Computed values

Calculations on Mn3Pd2 (space group C2/m) with r2SCAN+rVV10 yield a largest atomic moment of 4.03 μB, a magnetisation of 0.00 T, a size of the spin polarisation at Fermi level of 0.00 % and a lead of parallel spins over the best other order of -221 meV per magnetic atom.